Simulation summary

| formula | symmetry | method | slope of ω(P) for the highest-energy phonon [cm-1/GPa] | mode Grüneisen parameter γ of the highest optical phonon | lowest mode gamma of vibrations at 50 cm-1 or higher | K0 [GPa] |
|---|---|---|---|---|---|---|
| ZrCoBi | F-43m | r2SCAN | 3.3 | 1.99 | 1.71 | 131 |